Simulation summary

compound; space group; method; result; expt.
calcium gallium antimonide (Ca₅Ga₂Sb₆); Pbam; hybrid DFT (HSE06); computed E_g 0.37 eV; optical gap 0.43 eV (Ca5Ga2As6 type, optical absorption)
hafnium cobalt silicide (HfCo₄Si₂); P4₂/mnm; DFT (r2SCAN); computed E_g^SOC 0.00 eV; -
Fe-Ni-Pt compound Fe₂Ni₅Pt₅; C2/m; DFT (r2SCAN); "average Fe Bader charge 0.78 e; average Ni Bader charge 0.27 e; average Pt Bader charge -0.58 e"; -
cesium nickel uranium telluride (CsNiUTe₃); Cmcm; r2SCAN+rVV10; Fermi-level DOS including spin-orbit effects 0.32 per eV per atom; -
Au2InGa; P21/m; DFT (r2SCAN); Fermi-level DOS including spin-orbit effects 0.28 per eV per atom; -
barium lead manganese chloride (BaPb₂MnCl₈); P2/m; r2SCAN+U+rVV10; largest on-site spin moment (sphere-integrated) 4.51 μB; -
barium cerium selenide (BaCeSe₄); C2/m; r2SCAN+rVV10; "average Bader volume of Ba 26.6 Å3; average Bader volume of Ce 19.2 Å3; average Bader volume of Se 30.8 Å3"; -
platinum bismuth phosphide (Pt₄BiP); C2/m; hybrid DFT (HSE06); computed E_g^SOC 0.00 eV; -